Calculated properties

| crystal | space group | system | theory | remark | energy of substitution [eV] |
|---|---|---|---|---|---|
| Mg₂Cd₃Zn₃S₈ | Pm | substitutional Be on the Mg site (BeMg) (site 2 of 2), on 1 of 4 sublattice sites | GGA-PBEsol | - | 1.03 |
| Ca₅P₈ | C2/m | substitutional K on the Ca site (KCa) (site 1 of 3), on 1 of 10 sublattice sites | HSE | doubtful: it includes the strain energy of another functional's geometry | 3.19 |
| MgZnSSe | Cm | Al substituting for Zn (site 1 of 3), 1 in 9 | MS0 | doubtful: it includes the strain energy of another functional's geometry | 0.96 |
| Sr₂AuBiO₆ | C2/m | substitutional Lu on the Sr site (LuSr), on 1 of 10 sublattice sites | GGA-PBEsol | - | -1.23 |
| alpha-AlF3 | R-3c | Cl substituting for F, 1 in 24 | HSE | - | 4.12 |
| L10 CoPt | P4/mmm | Mo substituting for Pt, 1 in 16 | PET-OMat-S (machine-learned potential) | - | 0.30 |
| La₂YNi₂B₂N₃ | I4/mmm | substitutional C on the N site (CN) (next to 1 B), on 1 of 15 sublattice sites | HSE | - | 2.12 |
| HfNbZn₂ | P4/mmm | substitutional Ta on the Hf site (TaHf), on 1 of 8 sublattice sites | optB88-vdW | doubtful: it includes the strain energy of another functional's geometry | 0.39 |
| 4H-ZnS | P63mc | Sn substituting for Zn (site 2 of 2), 1 in 16 | GGA-PBEsol | - | 2.33 |
| Ba11Sr3 | C2/m | Ca substituting for Sr (12-fold site), 1 in 6 | BEEF-vdW | doubtful: it includes the strain energy of another functional's geometry | 0.05 |
| Ag₂Cu | P3m1 | substitutional Li on the Ag site (LiAg) (site 6 of 6), on 1 of 24 sublattice sites | vdW-DF2 | doubtful: it includes the strain energy of another functional's geometry | -0.92 |
| BaW₄O₁₂ | Im-3m | substitutional Mo on the W site (MoW), on 1 of 8 sublattice sites | GGA-PBEsol | - | 0.73 |